compound  symmetry  case  theory  remark  result
Ti6CoPd intermetallic  #139  -  r²SCAN  -  B0 140 GPa
Mg6Zn3HgS2Te8  #8  biaxial ε∥ = +1%, (100) plane  HSE  -  a 35.95 Å; lattice constant b 4.447 Å; lattice constant c 7.703 Å; crystal density 4.399 g/cm3; mean distance to the closest neighbouring atom 2.653 Å; shortest center-to-vertex distance in the Mg coordination polyhedron 2.433 Å
NbRuSi (niobium ruthenium silicide)  #62  -  GGA-PBEsol  -  average DOS within approximately ±0.4 eV of the Fermi level 0.675 states/eV per atom
VRuFePt  Pmmm  -  r²SCAN  doubtful  magnetic moment per atom 0.6 μ_B/atom
LaMnSb2 (lanthanum manganese antimonide)  #129  -  HSE  doubtful: it includes the strain energy of another functional's geometry  ΔEf -0.8 eV per atom
In7As5Sb2  #160  -  GGA-PBEsol  -  ΔEf -0.1 eV per atom
La2CI2  #164  -  rev-vdW-DF2  -  C33 40.03 GPa; C44 8.57 GPa; Poisson's ratio νH in the Hill approximation 0.281
CuVO3 (copper vanadium oxide)  #204  biaxial ε∥ = -0.8%, (111) plane  LDA  -  average DOS within approximately ±0.4 eV of the Fermi level 0.535 states/eV per atom
Fe3Ni intermetallic  #10  +1% strain applied along the [100] axis  MS1  -  magnetic moment per atom 2.2 μ_B/atom
BiSbS4  #1  P1 ordering, 50% unlike pairs  evGW@r2SCAN  doubtful: the step to a band edge, which was taken from another method's bands, may not hold here  calculated bandgap energy 1.3 eV
Y2Sc2O  P4/mmm  at 4 GPa  GGA-PBEsol  -  mean atomic volume 20 Å³/atom
ZrAuF6  Fm-3m  -  LDA  doubtful: it includes the strain energy of another functional's geometry  ΔEf -2.7 eV per atom
BaGe3O4  #190  in the BaSn3O4 lattice  DD-PBE0  -  calculated bandgap energy 3.8 eV
Nb2PtPd3  Pmm2  +0.75% biaxial strain in the (100) plane  r²SCAN  -  a 2.805 Å; lattice constant b 3.968 Å; lattice constant c 8.508 Å; crystal density 12.28 g/cm3; mean distance to the closest neighbouring atom 2.800 Å; shortest center-to-vertex distance in the Pt coordination polyhedron 2.797 Å
C2GeSi  #160  under an applied pressure of 2 GPa  r2SCAN+rVV10  -  volumetric strain -2.131 %
TaCu5 intermetallic  #189  +2% strain applied along the [0001] axis  GGA-PBEsol  -  average DOS within approximately ±0.2 eV of the Fermi level 0.401 states/eV per atom; E_strain 3.515 meV per atom; uniaxial stress (+ tensile, − compressive) 4.910 GPa